Computed values

We ran r²SCAN+rVV10 on the (110) surface of C14H8AgN5 (space group C2/c) (ending in Ag over N, H and N, from the bulk band edges) and found that its E_vac − E_CBM is 3.66 eV.

We ran r²SCAN with HSE06 band edges on S on F's site in SrAgSF (space group P4/nmm) (in the growth that favours it most) (remark: further charges may be stable; The perfect crystal gains by a distortion that a defect or a carrier set off in another calculation, so it is probably unstable at 0 K, and these numbers are for the undistorted form) and found that its midgap formation energy is 2.44 eV.